1. Sb1 Sc4 Te4 (C2/m), -1% uniaxial strain along [001]: PBEsol volume 26 Å³/atom
2. Li1 Os1 Sn1 V1 (F-43m): PBEsol bulk modulus 175 GPa